Within r2SCAN, O substituting for N in delta′-Ti2N (space group I41/amd) (1 in 10) (remark: doubtful: it includes the strain energy of another functional's geometry) is found to have an energy of substitution of -1.46 eV.